Computed values

crystal; space group; case; functional; mean nearest-neighbour distance [angstrom]; geometric slab thickness excluding atomic radii [angstrom]; shortest interatomic distance [angstrom]
Ti₃TaRu₄(110); P4/mmm, #123; 4.3-Å-thick slab; r²SCAN; 2.514; 2.165; 2.488
BaSnNb2O8; C2/m; (100) surface, 9.0 Å film; HSE; 1.885; 8.223; 1.719
KCdAs(100); P4/nmm, #129; 11.3-Å-thick slab; HSE; 2.960; 9.302; 2.617
SnGeSeTe; R3m; (010) surface, 4.2 Å film; GGA-PBEsol; 2.656; 2.108; 2.549
CaAu2Al; R-3m; (11-20) surface, 6.7 Å film; r²SCAN; 2.669; 5.133; 2.548
ZrRuIn(001); Cmcm, #63; 11.0-Å-thick slab; r²SCAN; 2.650; 9.294; 2.506
CoCuSn₄(112̄0); R3̄m, #166; 6.6-Å-thick slab; r²SCAN; 2.617; 4.614; 2.531
RhCo; I41/amd; (110) surface, 10.2 Å film; GGA-PBEsol; 2.501; 8.804; 2.475